Simulation summary

BaW6O12 [#148] was studied in HSE, where its calculated direct gap E_g^dir equals 3.05 eV and its calculated band gap with SOC equals 2.82 eV.

Within HSE, ScSbSe3 [#62] is found to have a calculated direct gap E_g^dir of 1.72 eV.

Bi2O3 [P-421c] was studied in r²SCAN, where its calculated direct gap E_g^dir equals 2.10 eV. In experiments on it, the band gap is 2.58 eV (β, tetragonal).

Within HSE, KInHf2N4 [#166] is found to have a calculated direct gap E_g^dir of 3.85 eV, a mass density of 8.67 g/cm³ and an energy relative to competing phases of 101 meV/atom.